First-principles data

compound & space group & case & method & mean transverse normal strain [%] \\
\hline
chalcopyrite CuInS2 & I-42d & +0.75% uniaxial strain along [110] & PBEsol & -0.252 \\
tetragonal Ruddlesden-Popper Sr3Hf2O7 & I4/mmm & -1% uniaxial strain along [110] & PBEsol & 0.291 \\